Simulation summary

Calculations on gaseous PbCl4 (name: lead tetrachloride) with binary-encounter-Bethe (BEB) theory on G0W0 levels//ωB97X-D3(BJ) (remark: not checked against measurements; too low, as an outer core shell is left out) yield a total ionisation cross section σ_ion for 15 eV electrons of 2.04 Å², a total ionisation cross section σ_ion for 20 eV electrons of 6.35 Å², a total ionisation cross section σ_ion for 30 eV electrons of 11.9 Å², a total ionisation cross section σ_ion for 50 eV electrons of 16.1 Å², a total ionisation cross section σ_ion for 70 eV electrons of 16.7 Å² and a total ionisation cross section σ_ion for 100 eV electrons of 15.9 Å².
With binary-encounter-Bethe (BEB) theory on G0W0 levels//ωB97X-D3(BJ), we obtain for gaseous CHF2CN (name: difluoroacetonitrile) (remark: not checked against measurements) a total ionisation cross section σ_ion for 15 eV electrons of 0.142 Å², a total ionisation cross section σ_ion for 20 eV electrons of 1.19 Å², a total ionisation cross section σ_ion for 30 eV electrons of 3.41 Å², a total ionisation cross section σ_ion for 50 eV electrons of 5.85 Å², a total ionisation cross section σ_ion for 70 eV electrons of 6.79 Å² and a total ionisation cross section σ_ion for 100 eV electrons of 7.13 Å².
Calculations on gaseous CH3CHF2 (name: 1,1-difluoroethane) with binary-encounter-Bethe (BEB) theory on G0W0 levels//ωB97X-D3(BJ) (remark: not checked against measurements) yield a total ionisation cross section σ_ion for 15 eV electrons of 0.128 Å², a total ionisation cross section σ_ion for 20 eV electrons of 1.23 Å², a total ionisation cross section σ_ion for 30 eV electrons of 3.54 Å², a total ionisation cross section σ_ion for 50 eV electrons of 5.97 Å², a total ionisation cross section σ_ion for 70 eV electrons of 6.88 Å² and a total ionisation cross section σ_ion for 100 eV electrons of 7.18 Å².
With binary-encounter-Bethe (BEB) theory on G0W0 levels//ωB97X-D3(BJ), we obtain for gaseous ClF2 (name: chlorine difluoride) (remark: not checked against measurements) a total ionisation cross section σ_ion for 15 eV electrons of 0.155 Å², a total ionisation cross section σ_ion for 20 eV electrons of 1.01 Å², a total ionisation cross section σ_ion for 30 eV electrons of 2.74 Å², a total ionisation cross section σ_ion for 50 eV electrons of 4.60 Å², a total ionisation cross section σ_ion for 70 eV electrons of 5.32 Å² and a total ionisation cross section σ_ion for 100 eV electrons of 5.58 Å².
With binary-encounter-Bethe (BEB) theory on G0W0 levels//ωB97X-D3(BJ), we obtain for gaseous FeOF2 (name: difluorooxoiron) (remark: not checked against measurements) a total ionisation cross section σ_ion for 15 eV electrons of 0.167 Å², a total ionisation cross section σ_ion for 20 eV electrons of 1.33 Å², a total ionisation cross section σ_ion for 30 eV electrons of 3.38 Å², a total ionisation cross section σ_ion for 50 eV electrons of 5.61 Å², a total ionisation cross section σ_ion for 70 eV electrons of 6.56 Å² and a total ionisation cross section σ_ion for 100 eV electrons of 7.07 Å².
Calculations on gaseous PtF5 (name: platinum pentafluoride) with binary-encounter-Bethe (BEB) theory on G0W0 levels//ωB97X-D3(BJ) (remark: not checked against measurements) yield a total ionisation cross section σ_ion for 15 eV electrons of 0.126 Å², a total ionisation cross section σ_ion for 20 eV electrons of 1.54 Å², a total ionisation cross section σ_ion for 30 eV electrons of 4.91 Å², a total ionisation cross section σ_ion for 50 eV electrons of 8.55 Å², a total ionisation cross section σ_ion for 70 eV electrons of 10.1 Å² and a total ionisation cross section σ_ion for 100 eV electrons of 10.8 Å².
Calculations on gaseous AsO2(OH) (name: hydroxodioxoarsenic) with binary-encounter-Bethe (BEB) theory on G0W0 levels//ωB97X-D3(BJ) (remark: not checked against measurements) yield a total ionisation cross section σ_ion for 15 eV electrons of 0.501 Å², a total ionisation cross section σ_ion for 20 eV electrons of 2.02 Å², a total ionisation cross section σ_ion for 30 eV electrons of 4.48 Å², a total ionisation cross section σ_ion for 50 eV electrons of 6.92 Å², a total ionisation cross section σ_ion for 70 eV electrons of 7.73 Å² and a total ionisation cross section σ_ion for 100 eV electrons of 7.89 Å².
With binary-encounter-Bethe (BEB) theory on G0W0 levels//ωB97X-D3(BJ), we obtain for gaseous BH(OH)2 (name: dihydroxyborane) (remark: not checked against measurements) a total ionisation cross section σ_ion for 15 eV electrons of 0.314 Å², a total ionisation cross section σ_ion for 20 eV electrons of 1.41 Å², a total ionisation cross section σ_ion for 30 eV electrons of 3.32 Å², a total ionisation cross section σ_ion for 50 eV electrons of 5.16 Å², a total ionisation cross section σ_ion for 70 eV electrons of 5.77 Å² and a total ionisation cross section σ_ion for 100 eV electrons of 5.87 Å².
With binary-encounter-Bethe (BEB) theory on G0W0 levels//ωB97X-D3(BJ), we obtain for gaseous CH2FCH2F (name: 1,2-difluoroethane) (remark: not checked against measurements) a total ionisation cross section σ_ion for 15 eV electrons of 0.225 Å², a total ionisation cross section σ_ion for 20 eV electrons of 1.30 Å², a total ionisation cross section σ_ion for 30 eV electrons of 3.64 Å², a total ionisation cross section σ_ion for 50 eV electrons of 6.09 Å², a total ionisation cross section σ_ion for 70 eV electrons of 7.00 Å² and a total ionisation cross section σ_ion for 100 eV electrons of 7.30 Å².